Computed values

Formula & Symmetry & Functional & Incompressibility [GPa] \\
\hline
brownmillerite Ca$_2$FeAlO$_5$ & - & r²SCAN & 142 \\
SrWN$_3$ & P1 & r²SCAN & 114 \\
Ti$_3$Mn$_2$In & P4/mmm & r²SCAN & 153 \\
Ce$_2$Rh$_4$Pt$_2$B & P4/mmm & r²SCAN & 190 \\
Co$_3$In$_2$Sn$_2$ & Immm & r²SCAN & 119 \\
TiV$_7$ & R$\bar{3}$m & r²SCAN & 123 \\
Cd$_4$MnS$_5$ & R3m & r²SCAN & 60 \\
Sr$_2$Ni$_3$Si$_2$ & Pmma & r²SCAN & 76 \\
RbLiHgS$_2$ & I$\bar{4}$m2 & r²SCAN & 28 \\
Fe$_2$Ni$_7$ & P$\bar{3}$1m & r²SCAN & 207 \\
Ti$_2$NH & P3m1 & r²SCAN & 203 \\
alpha-CdSO4 & - & r²SCAN & 69 \\
stannite Ag$_2$ZnSnS$_4$ & - & r²SCAN & 62 \\
Ta$_3$GaC$_2$ & P6$_3$/mmc & r²SCAN & 244 \\
W$_2$Cr & Cmcm & r²SCAN & 302 \\
BaNi$_2$Zn$_9$ & I4$_1$/amd & r²SCAN & 82 \\